Crystal, Space group, System, Functional, Remark, Result
wurtzite aluminum nitride, "P63mc, No. 186", "substitutional tungsten impurity at the aluminum site, charge -1, spin 2, about Cs symmetry, nucleus: Al with 4 N at 1.85 to 1.90 Å, 3.17 Å from the atom with the most spin, mean of 2 alike", PBEsol on HSE06 geometries, sensitive to the k-mesh, integrated spin magnetization in the atom's Voronoi volume 0.030 electrons
amorphous In-Ga-Zn oxide (In:Ga:Zn = 2:1:1), -, "O atom (bonded to 1 In and 2 Ga; 2.61 Å from the defect) at an O vacancy (charge 0; the missing O was bonded to 1 In and 2 Ga; nearest metals In at 1.6 Å, Ga at 1.7 Å, Ga at 2.2 Å, Zn at 3.4 Å and Zn at 3.5 Å)", HSE06 on r2SCAN geometries, such values missed their lab check; a learned potential made the glass, ¹⁷O quadrupole coupling constant (C_Q) 5.18 MHz
cluster of 3 Cu atoms on the bare InP(110) surface, -, "most stable configuration found, no reaction with the surface", rev-vdW-DF2, the same calculation in r2SCAN+rVV10 missed its lab check; an atom lies within the surface; may include a change of the surface itself; includes the cost of raising sunken adatoms to the surface; includes a change of depth between the clusters; the intact adatom is only metastable; rests on an intact structure that is metastable against reacting with the surface; a cluster reacted with the surface in this method; the flat form isn't level, energy to remove one atom from the cluster as an isolated adatom 0.36 eV
Al–N bond breaking in AlCl2(H2O)-NHAl(OH)2(H2O) (AlN model cluster) by H2O2(aq) with its O–O bond retained, -, "3 extra explicit H2O, [etchant] = 1 M, incoming ligand coordinates to the metal first", B3LYP-D4/C-PCM, "this method missed its lab check; the metal has fewer neighbors than in many solids, so may react far more easily than its film; the metal may hold too few waters; ωB97M-V's barriers on metals are below measured ones; forms with a further bridge, which can be much lower, were left out", Gibbs energy change at 25 °C on going from the structure at the foot of the ωB97M-V barrier to the one at its top 71.4 kJ mol⁻¹
beta-gallium(III) oxide, -, "zinc at an interstitial site, direction-averaged, defect charge +2, carrier-phonon scattering not included", HSE06 (partly with r2SCAN force constants) + T-matrix and Boltzmann transport, the same calculation in r2SCAN missed its lab check on dopants that give free carriers; the defect's scattering is probably a little low, "threshold defect concentration (10% decrease in lattice thermal conductivity κ_lat, 300 K) 2.3e+19 per cm³; threshold defect concentration (50% decrease in lattice thermal conductivity κ_lat, 300 K) 4.1e+20 per cm³"
(10-14) surface of MgCl2, -, "reaction Mg(acnac)2* → Mg vacancy + Mg(acnac)2(g) (acnac = 4-iminopent-2-en-2-olate) at a top Mg atom (originally bonded to 5 Cl), 1.56 nm^2 surface supercell", HSE06-D3(BJ)//r2SCAN+rVV10, not checked against measurements, desorption energy of the volatile etch product 2.64 eV
Si vacancy with added H near the interface of SiO2 on Si(001) (model 3), -, "located in Si, interface 1 at a distance of 3.4 Å", TASK, one site in one model; one charge is only metastable; includes a wider rearrangement of the stack; its rebonding leaves an atom further out short of a bond; the same calculation in HSE06 missed its lab check, "ε(+1/0) − E_VBM, Si -0.46 eV"
amorphous In-Ga oxide (In:Ga = 1:1), -, "O atom (neighbours Ga at 1.81 Å (which has 4 O), In at 2.07 Å (6 O), In at 2.17 Å (5 O)), defect-free, quenched sample 5", LAK ΔSCF on r2SCAN geometries, not checked against measurements; a learned potential made the glass, ΔE_B(O 1s) with respect to the pristine-film O average -0.27 eV